Computed values

Q: What does DFT-r2SCAN give for Zr3Te [Pm-3m]?
A: The volume is 21.9 Å³/atom.

Task: estimate the DFT-r2SCAN result for DyPd2In [Fm-3m] (remark: 4f moments left out).
Answer: magnetic moment per atom 0.00 Bohr magnetons per atom

Q: What does AMSET in r2SCAN with spin-orbit coupling give for cotunnite (PbCl2) (temperature: 300, carriers: holes, doping: 19)?
A: The p-type Seebeck coefficient S (10¹⁹ cm⁻³, 300 K, AMSET) is 459 μV/K.

Q: What does DFT-r2SCAN give for KLaZr2O6 (potassium lanthanum zirconium oxide) [Cm]?
A: The E_form is -3.47 eV/atom.

Q: What does DFT-r2SCAN give for LiMgCdIn intermetallic [F-43m]?
A: The density is 5.24 g/cm³, the E_coh is 1.90 eV/atom and the electronic density of states at the Fermi level N(E_F) is 0.293 per eV per atom.

Q: What does crystal optics for second-harmonic generation (r2SCAN's bands, shifted to HSE06's gap) give for Y2(CO3)2(SO4) [Fdd2] (wavelength: 1064)?
A: The walk-off angle along the optimal phase-matching direction at 1064 nm is 1.3 deg, the birefringence at 1064 nm is 0.051 and the shortest phase-matched second-harmonic wavelength is 284 nm.

Task: estimate the r2SCAN+rVV10 result for La2AcCd intermetallic [P4/mmm].
Answer: volume 33.6 Å³/atom

Q: What does linear response in PBEsol give for BaAuSn3 intermetallic [P4/nmm]?
A: The electron-phonon mass enhancement parameter λ is 0.40.

Q: What does DFT-r2SCAN give for HfMoP [I4/mmm]?
A: The solar absorptance of a flat surface is 40 %, the plasmonic quality factor −ε_1/ε_2 at 450 nm is 0.00, the 450 nm reflectivity is 55 % and the difference in %R between polarizations (λ = 450 nm) is 1 points.

Q: What does r2SCAN+rVV10 give for AgAlCl4 [I-42m]?
A: The density is 3.02 g/cm³ and the E_coh is 3.48 eV/atom.

Q: What does DFT-r2SCAN give for MgPd6BBi [F-43m]?
A: The magnetic moment per atom is 0.00 Bohr magnetons per atom.

Q: What does DFT-r2SCAN give for RaSn2P2 [Pnma]?
A: The density is 6.01 g/cm³, the energy above the convex hull of competing phases is 96 meV/atom, the E_coh is 3.41 eV/atom and the electronic density of states at the Fermi level N(E_F) is 0.06 per eV per atom.